First-principles data

We ran GGA-PBEsol on Nb4C3Al (space group P63/mmc) and found that its density is 7.117 g/cm3, its mean nearest-neighbor separation is 2.265 Å, its lattice constant a is 3.117 Å, its lattice constant c is 24.11 Å and its Al-site bond length averaged over the 6 nearest neighbours is 2.879 Å. When Nb4C3Al (P63/mmc) is measured, the density is 6.98 g/cm³ and a = 3.123, c = 24.109 Å (413 MAX phase). We ran GGA-PBE on CdGaLa (space group P$\bar{6}$m2, #187) and found that its electronic density of states near the Fermi level (within about 0.2 eV) is 0.846 states/eV per atom and its Fermi velocity averaged over the Fermi surface is 3.718 10⁵ m/s. When AsCuK$_{2}$ (space group Cmcm, #63) ((001) biaxial strain, ε$_{∥}$ = -2.25%, ε$_{⊥}$ = 0) is calculated with GGA-PBE, the calculated E$_{gap}$ is 1.17 eV. We ran PBE+D3 on CaCd$_{2}$P$_{2}$ (space group P$\bar{3}$m1, #164) (under an applied pressure of 3 GPa) and found that its m$_{h}$* (harmonic average over directions) is 0.197 m0. We ran r2SCAN meta-GGA on Cs2NaSbCl6 double perovskite (space group Fm-3m) and found that its electron effective mass is 0.60 m0. When Ge$_{2}$Ni$_{2}$O$_{7}$Sr (space group Cmcm, #63) is calculated with r2SCAN meta-GGA, the calculated E$_{CBM}$ − E$_{VBM}$ over the mesh k-points only (may exceed the true E$_{g}$, taken as 0 if below 0.1 eV) is 1.68 eV. When Y2AgCuCl8 (space group P-4) is calculated with SevenNet-l3i5 (machine-learned potential), the bulk modulus B is 9 GPa. We ran GGA-PBEsol on Au8In3Bi (space group P-6m2) (remark: doubtful: it includes the strain energy of another functional's geometry) and found that its formation energy is 0.00 eV per atom. We ran GGA-PBE on SrSnPCl (space group R3m) and found that its calculated min. direct gap is 1.333 eV. When LiSeSnTe (space group R3m, #160) is calculated with GGA-PBE, the electronic density of states near the Fermi level (within about 0.2 eV) is 0.329 states/eV per atom and the Fermi velocity averaged over the Fermi surface is 6.090 10⁵ m/s. We ran rVV10 on W3MoSe7Te (space group Cm) (+1.12% shear strain between [001] and [010]) and found that its m$_{h}$* (harmonic average over directions) is 0.991 m0, its strain energy is 0.549 meV per atom and its tangential stress is 0.713 GPa. We ran SevenNet-l3i5+D3(BJ) (machine-learned potential) on CdMgO$_{6}$Zn$_{4}$ (space group Cm, #8) and found that its bulk modulus B is 127 GPa.